First-principles data

Formula & Method & Remark & Result \\
\hline
pseudomorphic Pd on V(100) & r2SCAN+rVV10 & this method missed its lab check on wetting; the slab's magnetism may be an artefact; this method wrongly makes the bulk metal magnetic & energy per atom to add monolayer 1 from the unstrained bulk metal (negative if it wets) -1.14 eV; energy per atom to add monolayer 2 from the unstrained bulk metal 0.05 eV; energy per atom to add monolayer 3 from the unstrained bulk metal 0.15 eV; change in surface energy from the first monolayer, against the bulk metal -2.06 J/m² \\
pseudomorphic Os on Ag(110) & PBEsol & the same calculation in r2SCAN+rVV10 missed its lab check on wetting & energy per atom to add monolayer 1 from the unstrained bulk metal (negative if it wets) 3.70 eV; energy per atom to add monolayer 2 from the unstrained bulk metal -0.67 eV; change in surface energy from the first monolayer, against the bulk metal 5.11 J/m²; binding energy per atom of the first monolayer against free atoms (positive if bound) 5.76 eV; energy per atom to bury the first monolayer under the substrate's top layer -0.92 eV \\
Ir grown pseudomorphically on Hf(0001) & r2SCAN+rVV10 & this method missed its lab check on wetting; the slab's magnetism may be an artefact & energy per atom to add monolayer 1 from the unstrained bulk metal (negative if it wets) -0.42 eV; energy per atom to add monolayer 2 from the unstrained bulk metal 1.84 eV; energy per atom to add monolayer 3 from the unstrained bulk metal 0.67 eV; change in surface energy from the first monolayer, against the bulk metal -0.77 J/m²; binding energy per atom of the first monolayer against free atoms (positive if bound) 8.00 eV; energy per atom to bury the first monolayer under the substrate's top layer -0.45 eV \\
Au grown pseudomorphically on Pd(111) & RPBE & the same calculation in r2SCAN+rVV10 missed its lab check on wetting; the program warned about an electronic state; the slab's magnetism may be an artefact & energy per atom to add monolayer 1 from the unstrained bulk metal (negative if it wets) -0.32 eV; energy per atom to add monolayer 2 from the unstrained bulk metal -0.02 eV; energy per atom to add monolayer 3 from the unstrained bulk metal 0.06 eV; change in surface energy from the first monolayer, against the bulk metal -0.74 J/m²; binding energy per atom of the first monolayer against free atoms (positive if bound) 2.77 eV; energy per atom to bury the first monolayer under the substrate's top layer 0.23 eV \\
pseudomorphic Zn film on the bare TiN(100) surface & PBEsol & the same calculation in r2SCAN+rVV10 missed its lab check on wetting & energy per atom to add monolayer 1 from the unstrained bulk metal (negative if it wets) 0.54 eV; energy per atom to add monolayer 2 from the unstrained bulk metal 0.06 eV; energy per atom to add monolayer 3 from the unstrained bulk metal 0.05 eV; change in surface energy from the first monolayer, against the bulk metal 0.96 J/m²; binding energy per atom of the first monolayer against free atoms (positive if bound) 1.05 eV \\
pseudomorphic Ta on V(100) & RPBE & the same calculation in r2SCAN+rVV10 missed its lab check on wetting; the slab's magnetism may be an artefact & energy per atom to add monolayer 1 from the unstrained bulk metal (negative if it wets) 0.08 eV; energy per atom to add monolayer 2 from the unstrained bulk metal 0.32 eV; energy per atom to add monolayer 3 from the unstrained bulk metal 0.22 eV; change in surface energy from the first monolayer, against the bulk metal 0.14 J/m²; binding energy per atom of the first monolayer against free atoms (positive if bound) 7.40 eV; energy per atom to bury the first monolayer under the substrate's top layer 0.30 eV \\
Fe grown pseudomorphically on Re(0001) & rev-vdW-DF2 & the same calculation in r2SCAN+rVV10 missed its lab check on wetting & energy per atom to add monolayer 1 from the unstrained bulk metal (negative if it wets) 0.26 eV; energy per atom to add monolayer 2 from the unstrained bulk metal 0.02 eV; energy per atom to add monolayer 3 from the unstrained bulk metal 0.29 eV; change in surface energy from the first monolayer, against the bulk metal 0.63 J/m²; binding energy per atom of the first monolayer against free atoms (positive if bound) 4.77 eV; energy per atom to bury the first monolayer under the substrate's top layer 0.17 eV \\
Ag grown pseudomorphically on Al(110) & rev-vdW-DF2 & the same calculation in r2SCAN+rVV10 missed its lab check on wetting & energy per atom to add monolayer 1 from the unstrained bulk metal (negative if it wets) -0.14 eV; energy per atom to add monolayer 2 from the unstrained bulk metal 0.11 eV; energy per atom to add monolayer 3 from the unstrained bulk metal 0.00 eV; change in surface energy from the first monolayer, against the bulk metal -0.19 J/m²; binding energy per atom of the first monolayer against free atoms (positive if bound) 2.91 eV; energy per atom to bury the first monolayer under the substrate's top layer 0.10 eV \\
V grown pseudomorphically on Fe(100) & RPBE & the same calculation in r2SCAN+rVV10 missed its lab check on wetting & energy per atom to add monolayer 1 from the unstrained bulk metal (negative if it wets) -0.02 eV; energy per atom to add monolayer 2 from the unstrained bulk metal 0.01 eV; energy per atom to add monolayer 3 from the unstrained bulk metal -0.05 eV; change in surface energy from the first monolayer, against the bulk metal -0.05 J/m²; binding energy per atom of the first monolayer against free atoms (positive if bound) 4.86 eV; energy per atom to bury the first monolayer under the substrate's top layer -0.16 eV \\
Hf grown pseudomorphically on V(100) & r2SCAN+rVV10 & this method missed its lab check on wetting; the slab's magnetism may be an artefact & energy per atom to add monolayer 1 from the unstrained bulk metal (negative if it wets) -0.28 eV; energy per atom to add monolayer 2 from the unstrained bulk metal 0.31 eV; energy per atom to add monolayer 3 from the unstrained bulk metal 0.02 eV; change in surface energy from the first monolayer, against the bulk metal -0.51 J/m²; binding energy per atom of the first monolayer against free atoms (positive if bound) 6.97 eV; energy per atom to bury the first monolayer under the substrate's top layer 0.75 eV \\
Re grown pseudomorphically on Rh(110) & PBEsol & the same calculation in r2SCAN+rVV10 missed its lab check on wetting & energy per atom to add monolayer 1 from the unstrained bulk metal (negative if it wets) 0.48 eV; energy per atom to add monolayer 2 from the unstrained bulk metal 0.06 eV; energy per atom to add monolayer 3 from the unstrained bulk metal -0.01 eV; change in surface energy from the first monolayer, against the bulk metal 0.75 J/m²; binding energy per atom of the first monolayer against free atoms (positive if bound) 8.31 eV; energy per atom to bury the first monolayer under the substrate's top layer -0.86 eV \\
Ti grown pseudomorphically on Nb(110) & rev-vdW-DF2 & the same calculation in r2SCAN+rVV10 missed its lab check on wetting & energy per atom to add monolayer 1 from the unstrained bulk metal (negative if it wets) -0.08 eV; energy per atom to add monolayer 2 from the unstrained bulk metal -0.02 eV; energy per atom to add monolayer 3 from the unstrained bulk metal 0.07 eV; change in surface energy from the first monolayer, against the bulk metal -0.18 J/m²; binding energy per atom of the first monolayer against free atoms (positive if bound) 5.47 eV; energy per atom to bury the first monolayer under the substrate's top layer 0.15 eV \\
pseudomorphic Re on Al(110) & r2SCAN+rVV10 & this method missed its lab check on wetting & energy per atom to add monolayer 1 from the unstrained bulk metal (negative if it wets) 1.36 eV; energy per atom to add monolayer 2 from the unstrained bulk metal 0.29 eV; energy per atom to add monolayer 3 from the unstrained bulk metal -0.17 eV; change in surface energy from the first monolayer, against the bulk metal 1.94 J/m²; binding energy per atom of the first monolayer against free atoms (positive if bound) 6.60 eV; energy per atom to bury the first monolayer under the substrate's top layer -1.48 eV \\
Ti grown pseudomorphically on Pt(111) & PBEsol & the same calculation in r2SCAN+rVV10 missed its lab check on wetting & energy per atom to add monolayer 1 from the unstrained bulk metal (negative if it wets) -0.62 eV; energy per atom to add monolayer 2 from the unstrained bulk metal -0.13 eV; energy per atom to add monolayer 3 from the unstrained bulk metal 0.14 eV; change in surface energy from the first monolayer, against the bulk metal -1.48 J/m²; binding energy per atom of the first monolayer against free atoms (positive if bound) 6.44 eV; energy per atom to bury the first monolayer under the substrate's top layer -1.50 eV \\
Pd grown pseudomorphically on Os(0001) & r2SCAN+rVV10 & this method missed its lab check on wetting; this method wrongly makes the bulk metal magnetic & energy per atom to add monolayer 1 from the unstrained bulk metal (negative if it wets) -0.56 eV; energy per atom to add monolayer 2 from the unstrained bulk metal -0.05 eV; energy per atom to add monolayer 3 from the unstrained bulk metal 0.06 eV; change in surface energy from the first monolayer, against the bulk metal -1.38 J/m² \\
Pt grown pseudomorphically on Ta(110) & rev-vdW-DF2 & the same calculation in r2SCAN+rVV10 missed its lab check on wetting & energy per atom to add monolayer 1 from the unstrained bulk metal (negative if it wets) -1.24 eV; energy per atom to add monolayer 2 from the unstrained bulk metal 0.36 eV; energy per atom to add monolayer 3 from the unstrained bulk metal 0.21 eV; change in surface energy from the first monolayer, against the bulk metal -2.59 J/m²; energy per atom to bury the first monolayer under the substrate's top layer 0.64 eV \\
pseudomorphic Pt on monolayer WSe2 & PBEsol & the same calculation in r2SCAN+rVV10 missed its lab check on wetting & energy per atom to add monolayer 1 from the unstrained bulk metal (negative if it wets) 2.54 eV; energy per atom to add monolayer 2 from the unstrained bulk metal 0.32 eV; energy per atom to add monolayer 3 from the unstrained bulk metal 0.22 eV; change in surface energy from the first monolayer, against the bulk metal 4.39 J/m² \\
W grown pseudomorphically on Nb(100) & rev-vdW-DF2 & the same calculation in r2SCAN+rVV10 missed its lab check on wetting & energy per atom to add monolayer 1 from the unstrained bulk metal (negative if it wets) 0.82 eV; energy per atom to add monolayer 2 from the unstrained bulk metal 0.08 eV; energy per atom to add monolayer 3 from the unstrained bulk metal 0.19 eV; change in surface energy from the first monolayer, against the bulk metal 1.22 J/m²; binding energy per atom of the first monolayer against free atoms (positive if bound) 7.91 eV; energy per atom to bury the first monolayer under the substrate's top layer -0.83 eV \\
Re grown pseudomorphically on Nb(100) & RPBE & the same calculation in r2SCAN+rVV10 missed its lab check on wetting & energy per atom to add monolayer 1 from the unstrained bulk metal (negative if it wets) 0.40 eV; energy per atom to add monolayer 2 from the unstrained bulk metal 0.32 eV; energy per atom to add monolayer 3 from the unstrained bulk metal 0.17 eV; change in surface energy from the first monolayer, against the bulk metal 0.58 J/m²; binding energy per atom of the first monolayer against free atoms (positive if bound) 6.64 eV; energy per atom to bury the first monolayer under the substrate's top layer -0.72 eV \\
pseudomorphic Co on Fe(100) & rev-vdW-DF2 & the same calculation in r2SCAN+rVV10 missed its lab check on wetting & energy per atom to add monolayer 1 from the unstrained bulk metal (negative if it wets) -0.09 eV; energy per atom to add monolayer 2 from the unstrained bulk metal 0.11 eV; energy per atom to add monolayer 3 from the unstrained bulk metal 0.05 eV; change in surface energy from the first monolayer, against the bulk metal -0.18 J/m²; binding energy per atom of the first monolayer against free atoms (positive if bound) 5.26 eV; energy per atom to bury the first monolayer under the substrate's top layer -0.02 eV \\
Zn grown pseudomorphically on Mo(100) & RPBE & the same calculation in r2SCAN+rVV10 missed its lab check on wetting & energy per atom to add monolayer 1 from the unstrained bulk metal (negative if it wets) -1.14 eV; energy per atom to add monolayer 2 from the unstrained bulk metal 0.09 eV; energy per atom to add monolayer 3 from the unstrained bulk metal 0.09 eV; change in surface energy from the first monolayer, against the bulk metal -1.81 J/m²; binding energy per atom of the first monolayer against free atoms (positive if bound) 1.88 eV; energy per atom to bury the first monolayer under the substrate's top layer 2.06 eV \\
Ni grown pseudomorphically on Pd(110) & rev-vdW-DF2 & the same calculation in r2SCAN+rVV10 missed its lab check on wetting & energy per atom to add monolayer 1 from the unstrained bulk metal (negative if it wets) 0.19 eV; energy per atom to add monolayer 2 from the unstrained bulk metal 0.52 eV; change in surface energy from the first monolayer, against the bulk metal 0.28 J/m²; energy per atom to bury the first monolayer under the substrate's top layer 0.04 eV \\
Cu grown pseudomorphically on Fe(100) & r2SCAN+rVV10 & this method missed its lab check on wetting & energy per atom to add monolayer 1 from the unstrained bulk metal (negative if it wets) 0.03 eV; energy per atom to add monolayer 2 from the unstrained bulk metal -0.02 eV; energy per atom to add monolayer 3 from the unstrained bulk metal 0.04 eV; change in surface energy from the first monolayer, against the bulk metal 0.06 J/m²; binding energy per atom of the first monolayer against free atoms (positive if bound) 4.11 eV; energy per atom to bury the first monolayer under the substrate's top layer 0.59 eV \\
Re grown pseudomorphically on Ta(100) & PBEsol & the same calculation in r2SCAN+rVV10 missed its lab check on wetting & energy per atom to add monolayer 1 from the unstrained bulk metal (negative if it wets) 0.25 eV; energy per atom to add monolayer 2 from the unstrained bulk metal 0.38 eV; energy per atom to add monolayer 3 from the unstrained bulk metal 0.16 eV; change in surface energy from the first monolayer, against the bulk metal 0.37 J/m²; binding energy per atom of the first monolayer against free atoms (positive if bound) 8.54 eV; energy per atom to bury the first monolayer under the substrate's top layer -0.69 eV \\